Q: What does HSE06 give for the In5N4P(11-20) surface (space group No. 160) (7.2 Å film)?
A: The calculated minimum direct energy gap is 0.958 eV.